amorphous phase of In-Ga-Zn-O with 4:1:1 cation stoichiometry, O atom (bonded to 2 In and 1 Ga at 1.81 to 2.15 Å), quenched sample no. 2, free of defects
functional: HSE06 on r2SCAN geometries
remark: such values missed their lab check; a learned potential made the glass
quadrupole coupling C_Q of ¹⁷O: 6.02 MHz

an isolated pair of neutral La and Ir atoms, lowest electronic state found, head-on collision, by centre-of-mass energy
functional: scalar-relativistic Hartree-Fock
remark: not checked against measurements
distance of closest approach (at 1000 eV): 0.772 Å
distance of closest approach (at 3000 eV): 0.570 Å

O vacancy near the amorphous Al2O3/amorphous InGa3Zn2O8 interface, 1.3 Å into the amorphous Al2O3 from interface 2, total charge +1, reaction: H in the O vacancy → the vacancy + H on a nearby anion
functional: HSE06 + transition-state theory with a kT/h prefactor
remark: one path at one site in one model; not checked against measurements
log10 of the zero-point-corrected forward rate per second (at 125 °C): -9.3
log10 of the zero-point-corrected forward rate per second (at 400 °C): 0.0
log10 of the zero-point-corrected reverse rate per second (at 125 °C): 3.5
log10 of the zero-point-corrected reverse rate per second (at 400 °C): 7.6

free-standing (100) slab of antipolar orthorhombic (Pbca) ZrO2 with 6 cation layers, 2 adsorbed NH3 per face per 27 Å² surface unit cell, indices based on a 10.1 × 5.3 × 5.1 Å unit cell
functional: PBEsol on r2SCAN+rVV10 geometries
remark: not checked against measurements
surface energy (mean of both faces, relative to the crystal and free NH3 at 0 K): 0.3 J/m²
energy relative to the bulk monoclinic (P21/c) phase and free NH3 at 0 K: 132.2 meV per cation
energy of the crystal that it was cut from relative to the bulk monoclinic (P21/c) phase: 41.0 meV per cation
energy change from the bare film (per NH3 taken up, negative if favorable): -1.168 eV

amorphous SiC:H with a hydrogen content of 42 at.% (simulation cell Si40C44H60), one HCl molecule, energetically preferred site in one glass model, centered 2.25 Å from the nearest atom of the unperturbed network, closest approach H–C at 1.79 Å
functional: r2SCAN on r2SCAN+rVV10 geometries
remark: not checked against measurements; the glass is a bond-switching model; for the intact gas, which may also react with the glass
solution energy (from the free gas, negative if bound): 0.13 eV

amorphous InGaO_x (In/Ga = 3/1), O vacancy (charge +1; the missing O was bonded to 3 In and 1 Ga; nearest metals Ga at 1.7 Å, In at 1.9 Å, In at 2.4 Å, In at 3.2 Å and Ga at 3.4 Å)
functional: HSE06
remark: not checked against measurements; a learned potential made the glass; it may ionize in a larger cell
energy relative to the mean of the two neighbouring charge states (positive if this form is never stable): 1.51 eV

amorphous TiO2 with 4.1 OH per nm², reaction Mo(cht)(CO)3 → Mo(cht)(CO)2* + CO (Mo(cht)(CO)3 = tricarbonyl(cycloheptatriene)molybdenum), 1.46 nm² cell
functional: r2SCAN+rVV10
remark: this method missed its lab check on barriers; one patch of a glass that a learned potential made
activation barrier (from the adsorbed state): 1.60 eV
transition-state energy (relative to the separated reactants): 0.50 eV

amorphous InGaZnO4 with a low mass density of 5.53 g cm⁻³, In atom (bonded to 5 O; 3.97 Å from the defect) at an O vacancy (charge +2; the missing O was bonded to 2 In and 1 Ga; nearest metals In at 2.1 Å, In at 2.5 Å, Ga at 2.6 Å, Ga at 3.2 Å and Zn at 3.6 Å)
functional: r²SCAN
remark: not checked against measurements; a learned potential made the glass; includes a lasting rearrangement of the glass; without the cell's charged background, about 0.2 eV higher per unit of positive charge; with the core hole its sign may differ
initial-state In 1s binding-energy shift (relative to its element's mean in the defect-free film): 0.07 eV
initial-state In 1s binding-energy shift (relative to the same atom without the defect): 0.12 eV

Sc-doped wurtzite AlN with Sc on 41.7% of cation sites, (0001) growth plane, -3% biaxial strain, one quasi-random Al28Sc20N48 simulation cell, free of domain walls
functional: LDA
remark: not checked against measurements
piezoelectric constant e33: 1.99 C/m²
piezoelectric constant e31: -0.81 C/m²
piezoelectric constant e15: -0.42 C/m²
piezoelectric constant e31,f of a clamped film: -2.11 C/m²

thermal ALD cycle Rh(CH2CHCH2)(CO)2 / purge / H2O2 / purge for Rh on Rh(111), doses: 10 Pa for 2 s then 100 Pa for 10 s, with 5 s purges
functional: a mean-field microkinetic model on optB88-vdW//rev-vdW-DF2 (worse than guessing on published processes)
remark: this model missed its lab check; depends on steps whose barriers are unknown; the model has no sink for the precursor's carbon, so any that stays limits growth; no growth of Rh, with solid C favoured; that may be false, as this functional puts deposition too far uphill
net Rh growth per cycle (100 °C): 0.00 atoms/nm²

amorphous phase of In-Ga-Zn-O with 2:1:2 cation stoichiometry, O atom (bonded to 1 Ga and 2 Zn at 1.84 to 1.92 Å), quenched sample no. 4, free of defects
functional: LAK on r2SCAN geometries
remark: such values missed their lab check; a learned potential made the glass
quadrupole coupling C_Q of ¹⁷O: 4.77 MHz

polar orthorhombic (Pca21) HfO2, (011) film at +3% biaxial strain, single domain, axis 1 the long one and 3 along the polarization as counted from fluorite
functional: r²SCAN
remark: not checked against measurements
piezoelectric constant d33,f of a clamped film (along its normal): -3.80 pm/V

reaction TeOCl(g) + e⁻ → TeO⁻(g) + Cl(g)
functional: PBE0-D3(BJ)//ωB97X-D3(BJ)
remark: not checked against measurements
thermochemical threshold energy at 0 K: 0.91 eV

C2H2* dissociation to 2 CH* on the Al/Sc termination of Al3Sc(111)
functional: r2SCAN+rVV10//rev-vdW-DF2
remark: the same calculation in rev-vdW-DF2 missed its lab check
activation barrier from the adsorbed reactant: 1.05 eV
energy of the transition state relative to the gas-phase reactant: -1.47 eV

(0001) surface of ruthenium with every fcc hollow occupied by one hydrogen atom, C atom (in C7H20NSi, which has no bond to the surface; bonded to 3 H and Si; C-Si 1.87 Å) of reacted SiMe3(NEt2) (turned into C7H20NSi (with H from the slab, with no bond to the surface)), surface concentration Γ = 0.99 nm⁻²
functional: RPBE ΔSCF on r2SCAN+rVV10 geometries
remark: not checked against measurements; other products may be lower; a charge-transfer final state, so the main line may lie higher
core-level C 1s binding-energy shift (relative to C bonded to 3 H and Si in gaseous SiMe3(NEt2), after adding the adsorbate-free surface's work function): 1.45 eV

beta-N4Si3, arsenic substitutional on silicon, total magnetic moment 0 μB for q = -1 and 1 μB for q = -2
functional: HISS
remark: it has rearranged away from the named sites; one charge is never the lowest (negative U); such values missed their lab check
emission width at 0 K (hole capture at charge -2): 0.61 eV